Calculations on an isolated Rb⁰–Os⁰ atom pair (lowest electronic state found) with scalar-relativistic r²SCAN yield an energy of the next electron configuration found above the lowest (2 Å apart) of 0.19 eV, an energy of the next electron configuration found above the lowest (2.2 Å apart) of 0.21 eV, an energy of the next electron configuration found above the lowest (2.4 Å apart) of 0.23 eV and an energy of the next electron configuration found above the lowest (2.6 Å apart) of 0.18 eV.
Calculations on an isolated pair of neutral Ta atoms (lowest electronic state found) with scalar-relativistic r²SCAN yield an energy of the next electron configuration found above the lowest (0.4 Å apart) of 0.55 eV, an energy of the next electron configuration found above the lowest (0.45 Å apart) of 0.29 eV, an energy of the next electron configuration found above the lowest (0.5 Å apart) of 0.03 eV, an energy of the next electron configuration found above the lowest (1.5 Å apart) of 0.38 eV, an energy of the next electron configuration found above the lowest (1.6 Å apart) of 0.38 eV and an energy of the next electron configuration found above the lowest (1.8 Å apart) of 0.07 eV.